First-principles data

PBEsol + Landauer transport gives Mo substituting for Si at the Σ11 (113)[1-10] symmetric tilt grain boundary in fluorite CoSi2 (segregant areal density 2.13 nm^-2) (remark: the same calculation in r2SCAN missed its lab check on pure metals' clean boundaries; may not be converged) a solute contribution to the specific grain boundary resistance of 2.03 fΩ m², a Sharvin-corrected specific resistance of 3.90 fΩ m², a ⟨R⟩, average electron reflection probability of 76.0 % and a Landauer–Büttiker conductance per unit area of 0.1947 ×10¹⁵ S/m².